RPBE predicts that interstitial B at the coincidence interface of tetragonal MoSi2(110) with N-terminated TiN(111) (one solute per 0.71 nm² of interface, lattice-matched at 4:9 surface cells with a 0.1° twist, mismatch strain of 0.9% and 0.6% taken up by TiN) (remark: the same calculation in r2SCAN missed its lab check; an idealized interface, with no sites tried inside the TiN; the fracture surfaces are metastable) has a Rice-Wang strengthening energy per solute atom (positive = strengthening, negative = embrittling), solute remaining on the MoSi2 surface of 0.58 eV. GGA-PBEsol gives Sb solute atom in the Σ9 (221)/[1-10] symmetric tilt GB of face-centred cubic Cu (area per solute atom of 0.77 nm²) (remark: only its sign in r2SCAN was checked against measurements) a Rice-Wang change in work of separation per solute atom, solute at its most stable site on either fracture surface (negative if embrittling) of -1.68 eV. GGA-PBEsol predicts that Ti substituting for Co at the coincidence interface of Si-terminated CoSi2(111) with β-Si3N4(0001) (one solute per 0.49 nm² of interface, lattice-matched at 4:1 surface cells with a 0° twist, mismatch strain of -1.2% and -1.2% taken up by Si3N4) (remark: the same calculation in r2SCAN missed its lab check; an idealized interface, with no sites tried inside the Si3N4; the fracture surfaces are metastable) has a Rice-Wang strengthening energy per solute atom (positive = strengthening, negative = embrittling), solute remaining on the CoSi2 surface of 0.12 eV. GGA-PBEsol predicts that Ag at the Cu(111)/B1-TaN(111) CSL interface (Ta termination) (one solute per 0.72 nm² of interface, lattice-matched at 13:9 surface cells with a 13.9° twist, mismatch strain of -2.3% and -2.3% taken up by TaN) (remark: the same calculation in r2SCAN missed its lab check; an idealized interface, with no sites tried inside the TaN; the partner has distorted; the conductor would break within itself first) has a change in ideal work of separation per segregant atom, Rice-Wang thermodynamic model, segregant on the Cu fracture surface (negative if embrittling) of -0.39 eV. r²SCAN predicts that P_Ni at the NiAl(110)//Ru(0001) CSL interface (interfacial solute density of one atom per 0.93 nm², 8:15 surface cells in coincidence at 30°, ruthenium layer strained by -0.2% and -2.2%) (remark: this method missed its lab check; an idealized interface, with no sites tried inside the Ru; the conductor would break within itself first) has a Rice-Wang strengthening energy per solute atom (positive = strengthening, negative = embrittling), solute remaining on the NiAl surface of 0.18 eV and a ΔW_sep/A, solute on the NiAl fracture surface of 0.03 J m-2. RPBE gives F in an interstice of the coincidence-type interphase boundary between (110)-oriented tetragonal MoSi2 and (0001)-oriented, Ta-terminated WC-type TaN (one solute per 0.71 nm² of interface, lattice-matched at 4:9 surface cells with a 0.1° twist, mismatch strain of 2.8% and 2.5% taken up by TaN) (remark: the same calculation in r2SCAN missed its lab check; an idealized interface, with no sites tried inside the TaN; the conductor would break within itself first) a Rice-Wang strengthening energy per solute atom (positive = strengthening, negative = embrittling), solute remaining on the TaN surface of -3.69 eV. GGA-PBEsol gives interstitial carbon at the Σ = 11 (113)[1-10] symmetrical tilt grain boundary in fluorite-type NiSi2 (area per solute atom of 0.72 nm²) (remark: not checked against measurements) a Rice-Wang change in work of separation per solute atom, solute at its most stable site on either fracture surface (negative if embrittling) of 0.06 eV. RPBE gives O at the coincidence interface of Cu(111) with O-terminated α-quartz SiO2(0001) (one solute per 0.66 nm² of interface, lattice-matched at 4:1 surface cells with a 0° twist, mismatch strain of 2.8% and 2.8% taken up by SiO2) (remark: the same calculation in r2SCAN missed its lab check; an idealized interface, with no sites tried inside the SiO2; the conductor would break within itself first; the bare oxygen-rich face may have a lower form) a change in ideal work of separation per segregant atom, Rice-Wang thermodynamic model, segregant on the Cu fracture surface (negative if embrittling) of -1.30 eV. r²SCAN gives interstitial H at the Si-terminated CoSi2(111)–N-terminated WC-type TaN(0001) coincidence boundary (one solute per 0.86 nm² of interface, lattice-matched at 7:12 surface cells with a 10.9° twist, mismatch strain of -2.2% and -2.2% taken up by TaN) (remark: this method missed its lab check; an idealized interface, with no sites tried inside the TaN; a lower structure may exist; the clean interface may be only metastable; the conductor would break within itself first; the fracture surfaces are metastable) a Rice-Wang strengthening energy per solute atom (positive = strengthening, negative = embrittling), solute remaining on the TaN surface of -1.31 eV and a ΔW_sep/A, solute on the TaN fracture surface of -0.25 J m-2. RPBE predicts that hydrogen at the coincidence interface joining Ru(0001) to bcc Ta(110) (interfacial solute density of one atom per 0.76 nm², 6:5 surface cells in coincidence at 19.5°, tantalum layer strained by 0.2% and -1.8%) (remark: the same calculation in r2SCAN missed its lab check; an idealized interface, with no sites tried inside the Ta; the conductor would break within itself first) has a change in ideal work of separation per segregant atom, Rice-Wang thermodynamic model, segregant on the Ru fracture surface (negative if embrittling) of -0.34 eV. RPBE gives Mg impurity at the Σ7 (21-30)[0001] symmetric tilt grain boundary in hexagonal close-packed Ru (area per solute atom of 0.61 nm²) (remark: only its sign in r2SCAN was checked against measurements; the host has moments that may be an artifact) a Rice-Wang change in work of separation per solute atom, solute at its most stable site on either fracture surface (negative if embrittling) of -0.63 eV. GGA-PBEsol gives W at the coincidence-lattice interface of Ru(0001) on Ti(0001) (interfacial solute density of one atom per 1.01 nm², 16:13 surface cells in coincidence at 13.9°, titanium layer strained by 2.2% and 2.2%) (remark: the same calculation in r2SCAN missed its lab check; an idealized interface, with no sites tried inside the Ti; the conductor would break within itself first) a change in ideal work of separation per segregant atom, Rice-Wang thermodynamic model, segregant on the Ti fracture surface (negative if embrittling) of 2.75 eV. r²SCAN predicts that the Σ5 (310)[001] symmetric tilt coincidence-site-lattice boundary in CsCl-type IrAl with Si occupying the Ir site (area per solute atom of 0.85 nm²) (remark: not checked against measurements) has a Rice-Wang change in work of separation per solute atom, solute left in its as-cleaved position (negative if embrittling) of 0.13 eV, a Δ(2γ_int), solute left at its as-cleaved site of 0.02 J m-2 and a segregation energy at the free surface without solute redistribution after cleavage, zero at a substitutional site in bulk IrAl (negative = segregates) of -2.46 eV. GGA-PBEsol predicts that Cu on the Al sublattice at the Σ5 (210)[001] symmetric tilt GB of Cu3Au-type Al3Sc (area per solute atom of 1.12 nm²) (remark: not checked against measurements) has a Rice-Wang change in work of separation per solute atom, solute left in its as-cleaved position (negative if embrittling) of 0.83 eV. r²SCAN gives Sn at the symmetric Σ7 [-111] tilt grain boundary on the (321) plane in bcc Mo (area per solute atom of 0.93 nm²) (remark: only its sign was checked against measurements) a Rice-Wang change in work of separation per solute atom, solute left in its as-cleaved position (negative if embrittling) of -1.24 eV and a Δ(2γ_int), solute left at its as-cleaved site of -0.21 J m-2. r²SCAN gives B at the Ir/β-Si3N4 coincidence phase boundary, (111) plane of Ir against (0001) plane of β-Si3N4 (one solute per 1.60 nm² of interface, lattice-matched at 25:3 surface cells with a 30° twist, mismatch strain of 3.2% and 3.2% taken up by Si3N4) (remark: this method missed its lab check; an idealized interface, with no sites tried inside the Si3N4; the fracture surfaces are metastable; may not be fully relaxed; includes a transfer of charge that parted faces wouldn't have) a Rice-Wang strengthening energy per solute atom (positive = strengthening, negative = embrittling), solute remaining on the Si3N4 surface of 1.46 eV and a ΔW_sep/A, solute on the Si3N4 fracture surface of 0.15 J m-2. GGA-PBEsol predicts that carbon at the coincidence-lattice interface between the (0001) face of Ru and the (001) face of TiN (one solute per 1.01 nm² of interface, lattice-matched at 16:11 surface cells with a 4.3° twist, mismatch strain of 3.1% and -0.2% taken up by TiN) (remark: the same calculation in r2SCAN missed its lab check; an idealized interface, with no sites tried inside the TiN) has a Rice-Wang strengthening energy per solute atom (positive = strengthening, negative = embrittling), solute remaining on the TiN surface of 1.66 eV. r²SCAN gives interstitial F at the Si-terminated CoSi2(111)/Ti(0001) coincidence interface (interfacial solute density of one atom per 0.86 nm², 7:12 surface cells in coincidence at 10.9°, titanium layer strained by -2.2% and -2.2%) (remark: this method missed its lab check; an idealized interface, with no sites tried inside the Ti; the partner has distorted; the fracture surfaces are metastable; the host has moments that may be an artifact; the interface was relaxed in a higher electronic state; the conductor would break within itself first) a Rice-Wang strengthening energy per solute atom (positive = strengthening, negative = embrittling), solute remaining on the CoSi2 surface of 0.19 eV and a ΔW_sep/A, solute on the CoSi2 fracture surface of 0.04 J m-2. r²SCAN predicts that F_i at the (111) twin boundary in MnP-type NiSi (area per solute atom of 1.14 nm²) (remark: not checked against measurements; the cut leaves faces that lie above the crystal's plain ones) has a Rice-Wang change in work of separation per solute atom, solute at its most stable site on either fracture surface (negative if embrittling) of -3.70 eV, a Δ(2γ_int), solute at its most stable site on either fracture surface of -0.52 J m-2 and a surface segregation energy from an interstitial site in bulk NiSi, solute at its most stable site on either fracture surface (negative if bound) of -5.26 eV. RPBE+D4 gives Cl substituting for Ni at the coincidence interface of NiAl(110) with two sheets of graphene (one solute atom per 1.04 nm², matched at 9:20 surface cells, rotated by 30°, graphene strained by 0.8% and -1.2%) (remark: the same calculation in r2SCAN missed its lab check; an idealized interface, with no sites tried inside the graphene) a Rice-Wang strengthening energy per solute atom (positive = strengthening, negative = embrittling), solute remaining on the NiAl surface of -0.55 eV. RPBE predicts that an interstitial O atom at the TiN(111)/Al3Sc(111) coincidence interface with N termination on the TiN side (one solute per 0.87 nm² of interface, lattice-matched at 1:4 surface cells with a 0° twist, mismatch strain of -3.4% and -3.4% taken up by TiN) (remark: the same calculation in r2SCAN missed its lab check; an idealized interface, with no sites tried inside the TiN; the fracture surfaces are metastable; the conductor would break within itself first) has a Rice-Wang strengthening energy per solute atom (positive = strengthening, negative = embrittling), solute remaining on the TiN surface of 2.96 eV. GGA-PBEsol predicts that interstitial H at the coincidence interface of B20 CoSi(001) with N-terminated TiN(111) (one solute per 1.15 nm² of interface, lattice-matched at 6:15 surface cells with a 0° twist, mismatch strain of 1.5% and -2.4% taken up by TiN) (remark: the same calculation in r2SCAN missed its lab check; an idealized interface, with no sites tried inside the TiN; the interface was relaxed in a higher electronic state) has a Rice-Wang strengthening energy per solute atom (positive = strengthening, negative = embrittling), solute remaining on the TiN surface of -1.36 eV. RPBE gives Co-doped Rh Σ5 (310)[001] symmetric tilt grain boundary (fcc) (area per solute atom of 0.91 nm²) (remark: only its sign in r2SCAN was checked against measurements) a Rice-Wang change in work of separation per solute atom, solute at its most stable site on either fracture surface (negative if embrittling) of -0.02 eV. RPBE gives N segregant at the O-terminated Mo(110)/SiO2(0001) coincidence interface (SiO2 as α-quartz) (one solute per 1.19 nm² of interface, lattice-matched at 17:6 surface cells with a 4.7° twist, mismatch strain of -0.9% and -4.3% taken up by SiO2) (remark: the same calculation in r2SCAN missed its lab check; an idealized interface, with no sites tried inside the SiO2; the partner has distorted; the conductor would break within itself first; the fracture surfaces are metastable; the bare oxygen-rich face may have a lower form) a change in ideal work of separation per segregant atom, Rice-Wang thermodynamic model, segregant on the Mo fracture surface (negative if embrittling) of -1.46 eV.